formula; space group; system; theory; remark; result
negative-ion formation pathway Ag(O₂CH) + e⁻ → O₂CH⁻ + Ag in the gas phase; -; -; r2SCAN-D4//ωB97X-D3(BJ); not checked against measurements; thermochemical onset at 0 K -0.35 eV
(111)Si/SiO₂ structure (model no. 2); -; mean line of the regular Si atoms inside the amorphous SiO2 in a stack; PBEsol on HSE06 geometries; "one small model of the interface; the frozen core made Si's shifts 12% too large in test molecules"; SD of the initial-state Si 2p CLS over atomic sites 0.16 eV
the product complex of the gas-phase reaction CH3CH2SH + Si(O)(OSiH3)3 → CH3CHSH + Si(OH)(OSiH3)3; -; "doublet; second reactant: a molecular model of a non-bridging oxygen, which is an Si-O radical; surface modeled: silica"; PBE0-D3(BJ)//ωB97X-D3(BJ); not checked against measurements; relative enthalpy at 298 K (vs. separated reactants) -148.1 kJ mol⁻¹
A15 Nb₃Ir; -; r2SCAN-relaxed structure; HSE06 + Boltzmann transport with a constant mean free path; "the same calculation in r2SCAN missed its lab check; the mean Hall coefficient's sign depends on the scattering that is assumed"; weak-field ordinary Hall coefficient at 295 K 0.821 ×10⁻¹⁰ m³/C
the aqueous equilibrium [TiCl2(H2O)4]²⁺ + Cl⁻ ⇌ [TiCl3(H2O)3]⁺ + H2O; -; -; ωB97M-V/SMD//B3LYP-D4 with 12 explicit outer waters; "this method missed its lab check; the method's mean absolute error on like measurements is 1.8 log units"; "lg K for complex formation at 25 °C 2.1; standard reaction free energy ΔG° at 25 °C -12.0 kJ mol⁻¹"
reaction COH* → OH* + C* on Ni/Si-terminated NiSi(010) (axes b < a < c); -; -; harmonic transition-state theory on rev-vdW-DF2; this method missed its lab check on barriers; "log10 of the rate constant of the forward reaction in s⁻¹ at 200 °C 8.3; log10 of the rate constant of the forward reaction in s⁻¹ at 300 °C 9.1; log10 of the rate constant of the forward reaction in s⁻¹ at 400 °C 9.6; log10 kb (s⁻¹ per site, unit coverages) at 300 °C -1.9"
isolated neutral Cu–As diatomic system; -; lowest-energy state found, zero impact parameter, as a function of c.m. collision energy; scalar-relativistic PBE0; not checked against measurements; "distance of closest approach at 1 eV 1.708 Å; distance of closest approach at 3 eV 1.619 Å; distance of closest approach at 10 eV 1.447 Å; distance of closest approach at 30 eV 1.239 Å; distance of closest approach at 100 eV 0.997 Å; distance of closest approach at 300 eV 0.791 Å"
isolated neutral Na–Te diatomic system; -; collision treated classically, repulsive wall only, lowest state found, as a function of relative translational energy; scalar-relativistic LDA; "not checked against measurements; the basis may hold a barely bound electron too tightly"; momentum transfer cross-section σmt at a collision energy of 3000 eV 0.512 Å²
amorphous indium gallium oxide with an atomic In:Ga ratio of 1:1; -; "In atom (neighbours O at 2.05, 2.09, 2.16, 2.22 and 2.23 Å; nearest metal In at 3.29 Å; 1.92 Å from the defect) at an O vacancy (charge +2; the missing O was bonded to 3 In; nearest metals In at 1.9 Å, In at 2.3 Å, In at 2.4 Å, In at 3.1 Å and Ga at 3.2 Å)"; r²SCAN; "not checked against measurements; a learned potential made the glass; without the cell's charged background, about 0.2 eV higher per unit of positive charge; with the core hole its sign may differ"; "initial-state In 1s core-level binding energy shift relative to the In average in the defect-free film 0.21 eV; initial-state In 1s core-level binding energy shift relative to the same atom in the defect-free structure 0.57 eV"
gaseous CH3OO; -; name: methylperoxyl radical; PBE0-D3(BJ)//ωB97X-D3(BJ); not checked against measurements; "vertical ionisation energy (VIE) 10.52 eV; EA (vertical) 0.42 eV; VDE (anion) 1.29 eV"
WSi2; I4/mmm; free-standing 0.68 nm thick (110) film, 3 atomic layers, with 5.6 H atoms/nm² adsorbed in an ordered layer on the top face, 300 K, current along [1-10]; PBEsol on rescaled r2SCAN geometries; not checked against measurements; "ballistic conductance normalised to width 3.93 G₀/nm; ballistic conductance per unit cross-sectional area 0.447 ×10¹⁵ S/m²; area-normalized ballistic conductance relative to bulk 3.25; electrical conductivity normalized to the bulk value for the same constant relaxation time 1.17; ballistic conductance relative to the clean film along the same crystal direction 0.536"
glassy InGaZnO₄; -; "Ga atom (neighbours O at 1.80, 1.86 and 1.87 Å; H at 1.60 Å; nearest metal In at 2.95 Å; 1.6 Å from the defect) at interstitial H (charge -1; as H on metal; nearest metals Ga at 1.6 Å, Zn at 1.8 Å, Zn at 2.9 Å, Zn at 3.2 Å and Zn at 3.3 Å)"; HSE06 on r2SCAN geometries; "such values missed their lab check; a learned potential made the glass; the structure isn't a minimum in HSE06; usually not the lowest form at this charge"; "⁷¹Ga C_Q 12.4 MHz; asymmetry ηQ of the quadrupole coupling tensor 0.10"
reaction of the OH⁻ ion with GeH(SiH₃)F-H (a cluster model of SiGe) in water that breaks the Ge-H bond; -; with 3 extra explicit water molecules and 1 M etchant, via an associative route; r2SCAN-D4/SMD//B3LYP-D4; "this method missed its lab check; the change with temperature is unreliable; ωB97M-V's barriers for Ge and SiGe are far above those from measured etch rates"; common logarithm of the transition-state theory (TST) rate per bond per second in 1 molar etchant at 80 °C -0.3
one Sn atom on free-standing graphene with a divacancy rebuilt as three pentagons and three heptagons; -; where it lands; r2SCAN+rVV10; this method missed its lab check; atom-to-midplane distance of the sheet 2.12 Å
a-InGaZnO (In:Ga:Zn = 5:1:6); -; "O atom (neighbours Zn at 1.95 Å (which has 4 O), Zn at 2.03 Å (4 O), Zn at 2.08 Å (3 O), In at 2.21 Å (5 O); 2.55 Å from the defect) at interstitial H (charge -1; as H on metal; nearest metals Zn at 1.7 Å, Zn at 1.8 Å, Zn at 2.7 Å, Zn at 3.1 Å and Zn at 3.2 Å)"; r2SCAN ΔSCF; "not checked against measurements; a learned potential made the glass; usually not the lowest form at this charge; without the cell's charged background, about 0.2 eV higher per unit of positive charge"; O 1s XPS binding energy shift vs. the mean over O atoms in the defect-free film -0.31 eV
free-standing HfO₂ slab (parent phase: polar orthorhombic Pca21, orientation: (110), cation layers: 8); -; polarization along c, HF adsorbed on both sides, 1 per side per 36 Å² surface cell; r2SCAN+rVV10; not checked against measurements; "effective CN in cation plane 1, numbered from the surface inward and averaged over both faces 5.9; effective CN in cation plane 2, numbered from the surface inward and averaged over both faces 6.6; effective CN in cation plane 3, numbered from the surface inward and averaged over both faces 6.8; effective CN in cation plane 4, numbered from the surface inward and averaged over both faces 6.8"
HfI₂ + I⁻ channel of DEA to gaseous HfI₃; -; -; CCSD(T)//ωB97X-D3(BJ); not checked against measurements; thermochemical onset at 0 K 0.68 eV
CH3CH(CH3)CH2C(CH3)CH3 adsorbed on Ru(10-11); -; -; RPBE//rev-vdW-DF2; the same calculation in rev-vdW-DF2 missed its lab check; formation energy relative to CH₄(g) and H₂(g) 6.24 eV
gas-phase dissociative ionization e⁻ + IrCp(CO)(PMe3) → Ir(CO)(PMe3)⁺ + Cp + 2 e⁻; -; -; r2SCAN-D4//ωB97X-D3(BJ); not checked against measurements; thermochemical onset at 0 K 10.53 eV
aluminum nitride; P6₃mc; Sc_Al at the PSF on the (112̄0) plane, displacement vector 1/2[11̄01], charge state 0; PBEsol on r2SCAN geometries; not checked against measurements; E_seg at the site nearest the fault plane, negative for binding -0.251 eV
gas-phase reaction LaCl3(PMe3) → LaCl3 + PMe3; -; -; a collision-limit estimate on r2SCAN-D4//PBE0-D3(BJ); not checked against measurements; "log10 of an upper bound on the high-pressure rate constant in s⁻¹ at 200 °C 5.8; log10 of an upper bound on the high-pressure rate constant in s⁻¹ at 300 °C 8.0; log10 of an upper bound on the high-pressure rate constant in s⁻¹ at 400 °C 9.6"
diamond cubic silicon; -; substitutional Br dopant (Br_Si), net charge +1 e; r²SCAN; rough, as its electronic state depends on the k-points; distance of the bromine atom from its nominal lattice position 0.07 Å
gas-phase dissociation Mo(Me-amd) → Mo + Me-amd; -; Me-amd: N,N'-dimethylacetamidinato; PBE0-D3(BJ)//ωB97X-D3(BJ); not checked against measurements; bond dissociation energy D_0 2.55 eV
N at the grain boundary of a Σ7 (321)[1̄11] symmetric tilt bicrystal of fcc Rh; -; at interstitial sites, 1.23 atoms nm⁻² of solute; r2SCAN + Landauer transport; "this method missed its lab check on pure metals' clean boundaries; may not be converged"; "RA_doped − RA_clean -0.006 fΩ m²; Sharvin-corrected specific resistance 0.497 fΩ m²; mean electron reflection probability 53.5 %; areal Landauer conductance 1.076 ×10¹⁵ S/m²"